V_Ga near the SiO$_2$/(1$\bar{1}$00)-oriented GaN interface, 6.3 Å from the interface 1 plane, in GaN, coordinated to 4 N
functional: HSE06 hybrid DFT
remark: one site in one model; the defect moves or rebonds away from this site; this method missed its lab check; includes rebonding
Franck–Condon (vertical) charge transition level, +4 → +3, above the GaN valence band edge: 1.14 eV
E$_{rel}$ (q: +4 → +3, after the vertical transition): 1.14 eV
Franck–Condon (vertical) charge transition level, +3 → +4, above the GaN valence band edge: -0.69 eV
E$_{rel}$ (q: +3 → +4, after the vertical transition): 0.69 eV
configuration coordinate displacement ΔQ for the +4/+3 transition: 7.5 amu^½ Å